Simulation summary

We ran PBE on MgY$_2$NiAg in Cmmm, orthorhombic and found that its density of states within about 0.4 eV of the Fermi level is 0.776 states/eV per atom.